1. first intermediate along the aqueous acid-hydrolysis pathway, with H3O⁺, for the Ge-Se bond of GeH2(OH)-SeGeH3 (GeSe cluster), 3 further explicit waters, etchant at 1 mol/L, associative path; at this point: with the bond whole: ωB97M-V/SMD//B3LYP-D4 Wiberg bond index of the Ge–Se bond to the leaving group 0.78, IAO partial charge of the central Ge 0.93 e, intrinsic atomic orbital (IAO) charge of the departing selenium 0.12 e